compound & system & functional & remark & log₁₀ of the net reaction rate per surface site (s⁻¹) at 150 °C, side reactions ignored & log₁₀ of the net reaction rate per surface site (s⁻¹) at 250 °C, side reactions ignored & log₁₀ of the net reaction rate per surface site (s⁻¹) at 350 °C, side reactions ignored \\
\hline
amorphous SiO$_{2}$ with 4.1 OH/nm² & reaction O-[C4H12NSi]* + Hf(NEtMe)4 → O-Hf(NEtMe)3* + [C4H12NSi]NEtMe (Hf(NEtMe)4 = tetrakis(ethylmethylamido)hafnium) at a full inhibitor layer of bis(dimethylamino)dimethylsilane (bound by SiMe2(NMe2)2 + H* → SiC4H12N* + C2H7N; 2.1 per nm²), cell footprint 1.45 nm², gas pressure set to 10 Pa & transition-state theory on HSE06-D3(BJ)//r2SCAN+rVV10 & not checked against measurements; an unconfirmed saddle; one patch of a glass that a learned potential made; the separated products may be too high; the slab has a lower form; with estimated vibrations & -29.2 & -25.1 & -22.4 \\